| crystal | symmetry | case | functional | remark | result |
|---|---|---|---|---|---|
| (110)-oriented V3Rh2Pt surface | P4/mmm, tetragonal | 7.6 Å thick layer | HSE06 | - | calculated electronic band gap 0.00 eV |
| Pt2B | Fddd | neutral Pt vacancy, 24-atom cell, B-rich | rev-vdW-DF2 | doubtful: it includes the strain energy of another functional's geometry | ΔEf 1.38 eV |
| SrSeO4 | I41/a | (001) surface, 6.1 Å film | r2SCAN | - | calculated electronic band gap 4.52 eV |
| (100)-oriented Au2Ag3 surface | Fdd2, orthorhombic | 9.7 Å thick layer | MS-PBEl | doubtful: it includes the strain energy of another functional's geometry | surface energy σ 0.66 J m⁻² |